Crystal, System, Theory, Remark, Result
adsorbed NH + adsorbed O → adsorbed OH + adsorbed N over Rh(211), -, harmonic transition-state theory on rev-vdW-DF2, this method missed its lab check on barriers, "base-10 logarithm of the per-site forward rate constant in s⁻¹ at 200 °C and unit coverages 8.0; base-10 logarithm of the per-site forward rate constant in s⁻¹ at 300 °C and unit coverages 8.8; base-10 logarithm of the per-site forward rate constant in s⁻¹ at 400 °C and unit coverages 9.4; log10 of the reverse rate constant in s⁻¹ at 300 °C, per site at unit coverages 6.5"
amorphous oxide with a metal composition of In:Ga:Zn = 1:1:2, "O atom (neighbours Ga at 1.84 Å (which has 4 O), Ga at 1.85 Å (3 O), In at 2.13 Å (6 O); 2.73 Å from the defect) at an O vacancy holding one H (charge +1; as H on metal; the missing O was bonded to 2 Ga and 1 Zn; nearest metals Ga at 1.8 Å, Ga at 2.1 Å, Ga at 3.2 Å, Zn at 3.4 Å and Zn at 3.4 Å)", r2SCAN ΔSCF, "not checked against measurements; a learned potential made the glass; includes a lasting rearrangement of the glass; without the cell's charged background, about 0.2 eV higher per unit of positive charge", ΔBE(O 1s) relative to the O mean in the defect-free film 0.43 eV